When Mn on Mo's site in 2H-MoS2 in P63/mmc is calculated with DD-RSH-CAM (remark: less sure for a partly filled d or f shell; this method missed its lab check), the ε(-/2-) − Ev is 1.14 eV and the Ec − ε(-/2-) is 0.32 eV.

We ran HSE06 on interstitial carbon (C_i) in m-hafnium oxide (M_tot = 0 μ_B at q = 0, M_tot = 1 μ_B at q = -1, metastable state at q = 0) (remark: one charge is never the lowest (negative U)) and found that its ε(0/-) − Ev is 3.75 eV and its Ec − ε(0/-) is 1.97 eV.

When interstitial hydrogen (H_i) in zinc-blende aluminum arsenide is calculated with DD-RSH-CAM (remark: this method missed its lab check), the ε(+/-) − Ev is 1.12 eV and the Ec − ε(+/-) is 1.12 eV.

We ran DD-r2SCAN on interstitial C in α-Al2O3 in R-3c (net spin 1 μB at charge +1 and 0 μB at charge 0, in a metastable form at charge +1) (remark: one charge is never the lowest (negative U); a lower electronic state was found) and found that its ε(+/0) − Ev is 4.80 eV and its Ec − ε(+/0) is 5.35 eV.

As measured, BN (h-BN, P63/mmc) has a defect level below the conduction band of 0.6 eV (for O, donor, O on N site). As measured, BN (hexagonal, P63/mmc) has a defect level below the conduction band of 0.56 eV (for O, donor, O on N site, temperature-dependent resistivity). When an oxygen-for-nitrogen substitution (O_N) in zinc-blende boron nitride (net spin moment: 0 μB for charge +1, 1 μB for charge 0) is calculated with r2SCAN (remark: one charge is never the lowest (negative U); this method missed its lab check), the ε(+/0) − Ev is 4.77 eV and the Ec − ε(+/0) is 0.22 eV.

We ran DD-RSH-CAM on a nickel-for-carbon substitution (Ni_C) in 3C-silicon carbide in F-43m, No. 216 (remark: less sure for a partly filled d or f shell; this method missed its lab check) and found that its ε(2+/+) − Ev is 1.80 eV, its Ec − ε(2+/+) is 0.64 eV, its ε(+/0) − Ev is 2.18 eV and its Ec − ε(+/0) is 0.27 eV.

When S on N's site in β-Si3N4 in P63/m (on the N site with 3 Si neighbours at a mean 1.74 Å, net spin 1 μB at charge -2 and 0 μB at charge -3, in a metastable form at charge -2) is calculated with r2SCAN (remark: it has rearranged away from the named sites; one charge is never the lowest (negative U); this method missed its lab check), the ε(2-/3-) − Ev is 3.57 eV and the Ec − ε(2-/3-) is 1.42 eV.

When a nickel-for-lithium substitution (Ni_Li) in ferroelectric lithium niobate in R3c, No. 161 is calculated with DD-RSH-CAM (remark: less sure for a partly filled d or f shell; this method missed its lab check), the ε(3+/2+) − Ev is 1.28 eV, the Ec − ε(3+/2+) is 5.01 eV, the ε(2+/+) − Ev is 1.60 eV and the Ec − ε(2+/+) is 4.69 eV.

We ran HSE06 on a magnesium-for-yttrium substitution (Mg_Y) in Al3YN4 in Cm, No. 8 (atomically ordered alloy) (remark: a charge may not be stable; the host's gap may be too narrow; not checked against measurements) and found that its ε(+/0) − Ev is 0.74 eV, its Ec − ε(+/0) is 3.00 eV, its ε(0/-) − Ev is 0.97 eV and its Ec − ε(0/-) is 2.77 eV.

We ran r2SCAN on the tin–vacancy pair (Sn_Si–V_Si) in diamond cubic silicon (net spin moment: 1 μB for charge -1, 0 μB for charge -2) (remark: it has rearranged away from the named sites; one charge would lose its carrier to a band; this method missed its lab check) and found that its ε(-/2-) − Ev is 0.77 eV and its Ec − ε(-/2-) is 0.00 eV.

When interstitial F next to interstitial H in InGaZnO4 in P2/m (with its cations ordered, net spin 1 μB at charge +1 and 0 μB at charge 0) is calculated with HISS (remark: the same atoms are lower as another defect; this method missed its lab check), the ε(+/0) − Ev is 1.02 eV and the Ec − ε(+/0) is 3.03 eV.

We ran HSE06 on a cobalt-for-titanium substitution (Co_Ti) in tetragonal barium titanate (remark: the perfect host is probably unstable at 0 K; less sure for a partly filled d or f shell; a charge may not be stable; the host's gap is unsure; this method missed its lab check) and found that its ε(2-/3-) − Ev is 3.27 eV and its Ec − ε(2-/3-) is 0.10 eV.

We ran HSE06 on interstitial tantalum (Ta_i) in tetragonal lead titanate in P4mm, No. 99 (remark: a lower state may be missing; spin-orbit coupling matters here, and is left out; a less sure level; less sure for a partly filled d or f shell; a charge may not be stable; the host's gap is unsure; the guest may have taken a host atom's site; this method missed its lab check) and found that its ε(4+/3+) − Ev is 2.35 eV, its Ec − ε(4+/3+) is 0.80 eV, its ε(3+/2+) − Ev is 2.50 eV and its Ec − ε(3+/2+) is 0.64 eV.

We ran G₀W₀@r2SCAN + r2SCAN relaxation energies on a silver-for-silicon substitution (Ag_Si) in sinoite (disilicon dinitride oxide) (remark: less sure for a partly filled d or f shell; the host's gap may be too narrow; a doubtful quasiparticle; not converged with the cell's size; not checked against measurements) and found that its ε(0/-) − Ev is 2.35 eV.

We ran DD-RSH-CAM on interstitial ruthenium (Ru_i) in PZT 50/50 in R3m, No. 160 (remark: a lower state may be missing; less sure for a partly filled d or f shell; this method missed its lab check) and found that its ε(5+/4+) − Ev is 0.84 eV, its Ec − ε(5+/4+) is 3.55 eV, its ε(4+/3+) − Ev is 1.50 eV, its Ec − ε(4+/3+) is 2.88 eV, its ε(3+/2+) − Ev is 1.75 eV and its Ec − ε(3+/2+) is 2.63 eV.

We ran DD-RSH-CAM + a hydrogenic model with r2SCAN's band mass on interstitial sodium (Na_i) in cubic strontium titanate (remark: a lower state may be missing; this method missed its lab check) and found that its ε(+/0) − Ev is 4.27 eV and its Ec − ε(+/0) is 0.00 eV.

When interstitial ruthenium (Ru_i) in hexagonal gallium nitride (lowest formation energy configuration for each q) is calculated with HSE06 (remark: the spin is unsure; not checked against measurements), the ε(2+/0) − Ev is 2.57 eV, the d(ET − EV)/dp, +2/0 level is 24 meV/GPa and the pressure derivative of the (+2/0) level depth below the conduction-band minimum is 14 meV/GPa.

We ran dielectric-dependent range-separated hybrid r2SCAN on substitutional defect Si_W in an unsupported 2H-WS2 sheet one monolayer thick (remark: such values missed their lab check) and found that its ε(+/0) − Ev is 0.41 eV, its Ec − ε(+/0) is 2.52 eV, its position of the +1/0 defect transition level relative to E_vac is -6.02 eV, its ε(0/-) − Ev is 1.60 eV, its Ec − ε(0/-) is 1.33 eV and its position of the 0/-1 defect transition level relative to E_vac is -4.83 eV.

When vanadium on Mo's site in free-standing monolayer 2H-MoTe2 is calculated with HSE06 (remark: such values missed their lab check), the ε(+/0) − Ev is -0.05 eV, the Ec − ε(+/0) is 1.62 eV, the position of the +1/0 defect transition level relative to E_vac is -5.27 eV, the ε(0/-) − Ev is 0.60 eV, the Ec − ε(0/-) is 0.97 eV and the position of the 0/-1 defect transition level relative to E_vac is -4.62 eV.

When a single Mo atom inserted into an amorphous SiN:H network with 20 at.% H (lowest-energy site per supercell, averaged over supercells) is calculated with r2SCAN (remark: not checked against measurements; the glass is a bond-switching model), the ε(+/0) − Ev is 2.11 eV.

We ran r2SCAN on Rh on Zr's site in monoclinic ZrO2 in P21/c (net spin 2 μB at charge +1 and 1 μB at charge 0) (remark: this method missed its lab check) and found that its ε(+/0) − Ev is 0.63 eV and its Ec − ε(+/0) is 3.52 eV.

When interstitial silicon (Si_i) in 2H-molybdenum diselenide is calculated with DD-RSH-CAM (remark: a lower state may be missing; a charge may not be stable; this method missed its lab check), the ε(0/2-) − Ev is 1.20 eV and the Ec − ε(0/2-) is 0.18 eV.

We ran DD-RSH-CAM on interstitial Al in B-Ta2O5 in C2/c (remark: a lower state may be missing; this method missed its lab check) and found that its ε(3+/2+) − Ev is 4.84 eV and its Ec − ε(3+/2+) is 0.81 eV.

When the boron–vacancy complex (B_Si–V_Si) in zinc-blende Si0.5Ge0.5 (ordered alloy, ground-state structure in each charge state) is calculated with HSE06 (remark: the spin is unsure; the pair may not be bound; not checked against measurements), the ε(-/2-) − Ev is 0.85 eV, the d(ET − EV)/dp, -1/-2 level is -13 meV/GPa and the pressure derivative of the (-1/-2) level depth below the conduction-band minimum is -5 meV/GPa.

When a beryllium-for-silicon substitution (Be_Si) in α-quartz silica in P3_221, No. 154 (net spin moment: 1 μB for charge -1, 0 μB for charge -2) is calculated with HSE06, the ε(-/2-) − Ev is 3.44 eV and the Ec − ε(-/2-) is 4.38 eV.

When Au on In's site in zinc-blende InP in F-43m (net spin 2 μB at charge 0 and 1 μB at charge -1) is calculated with HISS (remark: the spin is unsure; this method missed its lab check), the ε(0/-) − Ev is 0.58 eV and the Ec − ε(0/-) is 1.15 eV.

When substitutional defect Co_W in an unsupported 2H-WSe2 sheet one monolayer thick is calculated with r2SCAN+rVV10 with spin–orbit coupling (remark: such values missed their lab check), the ε(-/2-) − Ev is 1.70 eV, the Ec − ε(-/2-) is -0.29 eV and the position of the -1/-2 defect transition level relative to E_vac is -3.39 eV.

When an arsenic-for-nitrogen substitution (As_N) in ordered Sc0.125Al0.875N in Cm, No. 8 (ordered alloy, Wyckoff position 2a, coordinated by 4 Al at an average distance of 1.94 Å) is calculated with r2SCAN with HSE06 band edges + a polaron self-interaction correction (remark: may be too deep; the host's gap may be too narrow), the ε(+/0) − Ev is 1.47 eV and the Ec − ε(+/0) is 3.87 eV.

When Ta on Te's site in α-TeO2 in P41212 is calculated with G₀W₀@r2SCAN + r2SCAN relaxation energies (remark: spin-orbit coupling matters here, and is left out; less sure for a partly filled d or f shell; the host's gap may be too narrow; not converged with the cell's size; not checked against measurements), the ε(+/-) − Ev is 2.75 eV.

When Al adatom on free-standing monolayer InSe is calculated with r2SCAN+rVV10 with spin–orbit coupling (remark: depends on the cell's size; the same atoms are lower as another defect; such values missed their lab check), the ε(0/-) − Ev is 2.04 eV, the Ec − ε(0/-) is 0.01 eV and the position of the 0/-1 defect transition level relative to E_vac is -4.20 eV.

When an iron-for-titanium substitution (Fe_Ti) in anatase titanium dioxide in I4_1/amd, No. 141 (lowest formation energy configuration for each q) is calculated with HSE06 (remark: not checked against measurements), the ε(0/-) − Ev is 1.13 eV, the d(ET − EV)/dp, 0/-1 level is 19 meV/GPa and the pressure derivative of the (0/-1) level depth below the conduction-band minimum is -20 meV/GPa.

When Na on Y's site in rhombohedral YOF in R-3m is calculated with DD-RSH-CAM (remark: the host's gap may be too wide), the ε(0/2-) − Ev is 3.12 eV and the Ec − ε(0/2-) is 5.40 eV.